amorphous phase of In-Ga-Zn-O with 3:1:1 cation stoichiometry, O atom (bonded to 2 In and 1 Zn; 3.73 Å from the defect) at an O vacancy (charge 0; the missing O was bonded to 1 In and 2 Ga; nearest metals In at 1.4 Å, Ga at 1.8 Å, Ga at 2.3 Å, In at 3.5 Å and In at 3.5 Å) by r²SCAN (remark: such values missed their lab check; a learned potential made the glass; it may ionize in a larger cell) -> NQCC C_Q for ¹⁷O 5.31 MHz, ηQ 0.09
amorphous phase of In-Ga-Zn-O with 2:1:1 cation stoichiometry, O atom (bonded to 3 In and 1 Ga; 2.89 Å from the defect) at interstitial H (charge -1; as a hydroxyl; nearest metals Ga at 2.2 Å, Zn at 2.3 Å, In at 2.4 Å, In at 3.0 Å and In at 3.0 Å) by r²SCAN (remark: such values missed their lab check; a learned potential made the glass; it may ionize in a larger cell; metals trap two of the electrons, and in HSE06 such forms are almost never as stable as charge +1) -> NQCC C_Q for ¹⁷O -1.97 MHz, ηQ 0.62
amorphous phase of In-Ga-Zn-O with 3:2:1 cation stoichiometry, O atom (bonded to 3 In; 3.79 Å from the defect) at an O vacancy (charge 0; the missing O was bonded to 3 In and 1 Ga; nearest metals Ga at 1.6 Å, In at 2.0 Å, In at 2.6 Å, In at 2.6 Å and In at 3.6 Å) by LAK on r2SCAN geometries (remark: such values missed their lab check; a learned potential made the glass) -> NQCC C_Q for ¹⁷O 5.05 MHz
amorphous In-Zn oxide (In:Zn = 2:1), O atom (bonded to 2 In and 2 Zn; 3.29 Å from the defect) at an O vacancy holding one H (charge -1; as H on metal; the missing O was bonded to 2 In and 2 Zn; nearest metals Zn at 1.8 Å, In at 1.8 Å, Zn at 2.3 Å, In at 2.3 Å and Zn at 3.3 Å) by HSE06 on r2SCAN geometries (remark: such values missed their lab check; a learned potential made the glass; the structure isn't a minimum in HSE06; it may ionize in a larger cell; metals trap two of the electrons, and in HSE06 such forms are almost never as stable as charge +1; the sign means little, as η is near 1) -> NQCC C_Q for ¹⁷O 1.21 MHz